Calculated properties

GGA-PBEsol gives a (110)-oriented O3 Pb1 Sn1 surface (Cmcm) (9.3 Å slab) a valence band maximum below the vacuum level of 5.50 eV. rev-vdW-DF2 gives a nanosheet of S6 Ti1 Zr2 a conduction band minimum below the vacuum level of 5.74 eV. GGA-PBE predicts that a neutral H interstitial in LaCoSi (P4/nmm) (24-atom cell) (remark: doubtful) has a cell spin magnetic moment of 1.948 μB. HSE06@PBE gives a (001)-oriented Mg1 O1 surface (Fm-3m) (4.2 Å slab) a calculated band-gap energy of 4.93 eV. When bulk Mg1 O1 (Fm-3m) is measured, the band gap is 7.8 eV (direct). GGA-PBEsol predicts that a (100)-oriented alpha-PbO2-type GeO$_{2}$ surface (Pbcn) (8.7 Å slab) has a valence band maximum below the vacuum level of 8.41 eV. DFT-LDA gives a neutral Ga vacancy defect ($\mathrm{Vac_{Ga}}$) (site 1 of 4) in Ga4 S1 Se3 (Imm2) (relative to the pure elements, supercell of 32 atoms) (remark: doubtful: it includes the strain energy of another functional's geometry) an energy of formation of 2.37 eV. PBE+D3(BJ) gives a nanosheet of S4 Sn1 Ti1 (C2/m) (layer count 1) a conduction band minimum below the vacuum level of 6.28 eV. GGA-PBE gives a (0001)-oriented Mn1 Nb2 surface (P-3m1) (14.2 Å slab) (remark: doubtful) a DOS within ~0.2 eV of E$_{F}$ of 0.940 states/eV per atom. GGA-PBE gives a neutral Cu vacancy defect ($\mathrm{Vac_{Cu}}$) in Cu1 Os1 Zr2 (P4/mmm) (relative to the pure elements, supercell of 32 atoms) an energy of formation of 1.09 eV. GGA-PBEsol gives Mn substituting for Li (site 1 of 2) in Li2ScInO4 (I-4m2) (1 in 8) (remark: doubtful: the moment doesn't fit the electron count, so bands are partly filled on this k-mesh) a cell spin magnetic moment of 4.867 μB and a largest single-site spin moment (m$_{max}$) of 4.023 μB. GGA-PBEsol predicts that a (010)-oriented Mo2 Ta1 Ti1 surface (Imm2) (4.4 Å slab) has a nearest-neighbor distance averaged over all atoms of 2.567 Å, a vertical distance between the film's topmost and bottommost nuclei of 2.214 Å and a min. internuclear distance of 2.559 Å. GGA-PBEsol predicts that a (001)-oriented slab of C1 Nb1 (approx. thickness 11 Å, Mo instead of the outermost Nb) has a calculated band-gap energy of 0.00 eV.